[transition-state theory on optB88-vdW//r2SCAN+rVV10 (no better than guessing on published processes)] pair of bare Mo(110) and, as its reference, amorphous SiO₂ with 4.1 OH/nm², initial uptake of dicarbonyl(cyclopentadienyl)(ethyl)ruthenium with no inhibitor, precursor at 10 Pa (remark: r2SCAN+rVV10 missed its lab check on sticking probabilities; first steps on ideal surfaces, not a film's selectivity; one patch of a glass that a learned potential made; the slab has a lower form; this approach missed its lab check on selectivity; uptake on Mo(110) may be too high; uptake on SiO2 is rough): lg of the substrate-to-substrate uptake rate ratio, Mo(110) divided by SiO₂, T = 150 °C = 3.1, lg of the substrate-to-substrate uptake rate ratio, Mo(110) divided by SiO₂, T = 250 °C = 3.5, lg of the substrate-to-substrate uptake rate ratio, Mo(110) divided by SiO₂, T = 350 °C = 3.8